Computed values

We ran rev-vdW-DF2 on Al2B4N5As (Cm) (remark: doubtful: the cells may differ in a second way, such as a distortion that only some of them made, so their differences needn't come from the stated change) and found that its density of states within about 0.4 eV of the Fermi level is 0.058 states/eV per atom.
We ran PBE on TaW5N6 (C2/m) and found that its density of states within about 0.4 eV of the Fermi level is 0.378 states/eV per atom.
When VNbO2Se2 (Cmmm, no. 65) is calculated with PBE, the density of states within about 0.4 eV of the Fermi level is 0.578 states/eV per atom and the largest spin moment on one atom is 1.377 μB.
We ran PBEsol on ordered Sr0.25Ca0.75Si2 (C222, no. 21) (-2.4% uniaxial strain parallel to [010]) and found that its density of states within about 0.4 eV of the Fermi level is 0.286 states/eV per atom and its uniaxial stress, positive in tension is -3.508 GPa.
When HfWVC3 (P-3m1, no. 164) (at p = 15 GPa) is calculated with PBEsol, the density of states within about 0.4 eV of the Fermi level is 0.408 states/eV per atom.
When InAl5N5Sb (P3m1) is calculated with rVV10, the density of states within about 0.4 eV of the Fermi level is 0.128 states/eV per atom.
We ran rSCAN on Ag3AsO4 (P-43n) (remark: doubtful) and found that its density of states within about 0.4 eV of the Fermi level is 0.050 states/eV per atom.
When LaCrGe3 (P63/mmc, no. 194) (NSP calculation) is calculated with LDA (VWN), the density of states within about 0.4 eV of the Fermi level is 0.662 states/eV per atom.
We ran LDA on CoPt6Si (P4/mmm, no. 123) and found that its density of states within about 0.4 eV of the Fermi level is 1.085 states/eV per atom and its largest spin moment on one atom is 1.947 μB.
We ran r²SCAN on YBa2Cu3O7 (Pmmm) (+1% biaxial strain in the (001) plane) and found that its density of states within about 0.4 eV of the Fermi level is 0.263 states/eV per atom, its energy relative to the unstrained cell is 2.566 meV/atom and its mean in-plane stress, positive in tension is 3.071 GPa.
When face-centered cubic Au is calculated with WC, the density of states within about 0.4 eV of the Fermi level is 0.273 states/eV per atom.
We ran optB88-vdW on Ta2NbC3 (P-6m2) (-1% uniaxial strain along [0001]) and found that its density of states within about 0.4 eV of the Fermi level is 0.435 states/eV per atom.
When Lu2PdGa8 (P4/mmm, no. 123) is calculated with BLYP, the density of states within about 0.4 eV of the Fermi level is 0.393 states/eV per atom.
We ran PBEsol on Hf5TiN6 (P4/mmm, no. 123) (-1% uniaxial strain parallel to [100]) and found that its density of states within about 0.4 eV of the Fermi level is 0.329 states/eV per atom, its energy relative to the unstrained cell is 1.291 meV/atom and its uniaxial stress, positive in tension is -3.865 GPa.
When CoAg4 (P-1, no. 2) is calculated with LDA, the density of states within about 0.4 eV of the Fermi level is 0.874 states/eV per atom and the largest spin moment on one atom is 1.648 μB.
When Ti2CN (P-3m1) is calculated with LAK, the density of states within about 0.4 eV of the Fermi level is 0.273 states/eV per atom.
We ran PBE on Hf2ZrNbO8 (Pmm2) (-2.4% biaxial strain in the (010) plane) (remark: doubtful) and found that its density of states within about 0.4 eV of the Fermi level is 0.259 states/eV per atom.
We ran PBEsol on Ir2AgCuAl12 (P3m1, no. 156) (at p = 20 GPa) and found that its density of states within about 0.4 eV of the Fermi level is 0.325 states/eV per atom.
When TaNbTiN3 (P-6m2, no. 187) (+2% strain along the [11-20] axis, no transverse cell relaxation) is calculated with revTPSS, the density of states within about 0.4 eV of the Fermi level is 0.366 states/eV per atom, the energy relative to the unstrained cell is 6.749 meV/atom and the uniaxial stress, positive in tension is 11.14 GPa.
We ran PBE on SrInGe (Pnma, no. 62) (+1% uniaxial strain parallel to [100]) and found that its density of states within about 0.4 eV of the Fermi level is 0.355 states/eV per atom, its energy relative to the unstrained cell is 0.570 meV/atom and its uniaxial stress, positive in tension is 0.614 GPa.
We ran WC on ordered Ta0.5Nb0.5N (P-3m1, no. 164) (ordered P-3m1 structure with 25% unlike-atom pairs) and found that its density of states within about 0.4 eV of the Fermi level is 0.190 states/eV per atom.
We ran r²SCAN on HfNbO4 (Pmmn, no. 59) (remark: doubtful) and found that its density of states within about 0.4 eV of the Fermi level is 0.508 states/eV per atom.
When NbTiAlC (P-3m1, no. 164) is calculated with LDA, the density of states within about 0.4 eV of the Fermi level is 0.343 states/eV per atom.
When Cs2HgGeBr6 (P4/mmm) (-3% biaxial strain in the (001) plane, other dimensions held) is calculated with PBEsol, the density of states within about 0.4 eV of the Fermi level is 0.072 states/eV per atom, the energy relative to the unstrained cell is 14.86 meV/atom and the mean in-plane stress, positive in tension is -2.567 GPa.
When ZrTi2N3 (Cmmm, no. 65) is calculated with PBEsol, the density of states within about 0.4 eV of the Fermi level is 0.403 states/eV per atom and the energy relative to the I4/mmm order is 9.336 meV/atom.
We ran revPBE on Ni6MoSi6 (P6/mmm, no. 191) (remark: doubtful) and found that its density of states within about 0.4 eV of the Fermi level is 0.434 states/eV per atom.
When TaSiC2 (P3m1) (P3m1 order with 38% unlike pairs) is calculated with PBE, the density of states within about 0.4 eV of the Fermi level is 0.322 states/eV per atom and the energy relative to the P3m1 order with 25% unlike pairs is 42.24 meV/atom.
We ran LDA (VWN) on Ni7AuIn4 (P-6m2, no. 187) (at p = 16 GPa) and found that its density of states within about 0.4 eV of the Fermi level is 0.589 states/eV per atom.
When L12 Pt3Ni (Pm-3m, no. 221) ((001) biaxial strain, ε = +1%) is calculated with r²SCAN, the density of states within about 0.4 eV of the Fermi level is 1.204 states/eV per atom and the largest spin moment on one atom is 1.108 μB.
When Sc3B5N8 (P3m1, no. 156) is calculated with r²SCAN+SOC, the density of states within about 0.4 eV of the Fermi level is 0.301 states/eV per atom.
We ran optB88-vdW on Sn4Ge7Si (P3m1, no. 156) (+1.6% biaxial (0001) strain at constant perpendicular cell length) and found that its density of states within about 0.4 eV of the Fermi level is 0.135 states/eV per atom.
We ran PBEsol on Ni3Ag2Cu3Al4 (P3m1) and found that its density of states within about 0.4 eV of the Fermi level is 0.403 states/eV per atom.